crystal	functional	remark	result
magnesium adatom on platinum (111)	transition-state theory on r²SCAN+rVV10	this method missed its lab check on barriers; the program warned about an electronic state	rate per path of hopping in the easiest direction (25 °C) 1.2e+10 s⁻¹; rate per path of hopping in the easiest direction (100 °C) 3.8e+10 s⁻¹; rate per path of hopping in the easiest direction (250 °C) 1.4e+11 s⁻¹
single iridium adatom on silver (111) subjected to 1.5% in-plane biaxial compression	transition-state theory on r²SCAN+rVV10	not checked against measurements; functionals disagree on its spin; only a scale, as the barrier is under 3 kT	rate per path of hopping in the easiest direction (25 °C) 5.2e+11 s⁻¹; rate per path of hopping in the easiest direction (100 °C) 6.5e+11 s⁻¹; rate per path of hopping in the easiest direction (250 °C) 8.5e+11 s⁻¹; rate per path of hopping in the easiest direction (400 °C) 9.7e+11 s⁻¹
a single Cu adatom on Au(111) under 1.5% of biaxial compression	transition-state theory on r²SCAN+rVV10	not checked against measurements; only a scale, as the barrier is under 3 kT	rate per path of hopping in the easiest direction (250 °C) 2.2e+11 s⁻¹; rate per path of hopping in the easiest direction (400 °C) 3.8e+11 s⁻¹
isolated Ag_ad on Cu(110) (biaxial tension, ε = 3%)	transition-state theory on PBEsol with r²SCAN+rVV10's prefactor	not checked against measurements	rate per path of hopping in the easiest direction (25 °C) 4.1e+07 s⁻¹; rate per path of hopping in the easiest direction (100 °C) 3.4e+08 s⁻¹; rate per path of hopping in the easiest direction (250 °C) 3.8e+09 s⁻¹; rate per path of hopping in the easiest direction (400 °C) 1.5e+10 s⁻¹